Computed values

Fe4HfSc (space group F-43m) by r2SCAN meta-GGA => Sc magnetic moment -0.64 μ_B, Hf magnetic moment -0.71 μ_B, Fe magnetic moment 2.48 μ_B
Rb4SSe (space group R-3m) by r²SCAN+rVV10 => effective hole mass parallel to the ab plane 6.1 m0, hole mass parallel to the c-axis 7.2 m0